DFT results

We ran r2SCAN+rVV10 on Cs9MgAs8Cl7 (P-42m) and found that its formation energy from the elements is -1.36 eV per atom.

We ran DFT (r2SCAN) on Tm2S3 (thulium sulfide) (No. 12) and found that its formation energy from the elements is -2.36 eV per atom.

We ran DFT (r2SCAN) on Sr2RhSe3F (No. 14) and found that its formation energy from the elements is -1.89 eV per atom.

When Mo7C2 (molybdenum carbide) (No. 31) is calculated with DFT (r2SCAN), the formation energy from the elements is -0.06 eV per atom.

When Ta2MnCo3 intermetallic (No. 194) is calculated with r2SCAN+rVV10, the formation energy from the elements is -0.14 eV per atom.

We ran HSE06+D3 on MgV2Se4 (magnesium vanadium selenide) (No. 15) and found that its formation energy from the elements is -1.20 eV per atom.

When ScAlSe3 (scandium aluminum selenide) (No. 12) (ISPIN = 1) is calculated with r2SCAN+rVV10, the formation energy from the elements is -1.46 eV per atom.

When Ba5NiO2 (barium nickel oxide) (No. 2) is calculated with DFT (r2SCAN), the formation energy from the elements is -1.30 eV per atom.